Compound	Space group	System	Theory	Result	experiment
LuFe2Ga	No. 62	-	PBE	lattice constant a 7.125 Å; lattice constant b 6.889 Å; lattice constant c 5.361 Å	-
LuS	No. 216	-	PBE+D3(BJ)	density of states within about 0.2 eV of the Fermi level 0.483 states/eV per atom; mean Fermi velocity 6.030 10⁵ m/s; energy relative to the rocksalt structure 495.2 meV/atom	-
Ta2O5	No. 12	uniaxial strain ε = -1.6% along [010]	HSE06@PBE	computed band gap 5.04 eV	unstrained Ta2O5 (phase not stated): band gap = 4.0 eV (approximate)
Ti2PtCu	No. 123	-	SevenNet-l3i5 (machine-learned potential)	lowest optical phonon at the zone centre (negative if imaginary) 85.79 cm⁻¹	-